monoclinic hafnium oxide (P21/c, no. 14), Lu-on-Hf substitution (Lu(Hf)), charge +1, spin 1, about C1 symmetry, nucleus: O with 2 Hf at 2.10 to 2.27 Å and 1 Lu at 2.25 Å, 2.82 Å from the atom with the most spin; DD-PBE0 on HSE06 geometries (remark: a lower, rearranged state exists); isotropic hyperfine parameter a for ¹⁷O -23.2 MHz; A_dip(¹⁷O) (A∥ = A_iso + 2A_dip) -56.3 MHz; nuclear quadrupole coupling constant of ¹⁷O -13.3 MHz; atomic spin population (Voronoi partitioning) 0.779 electrons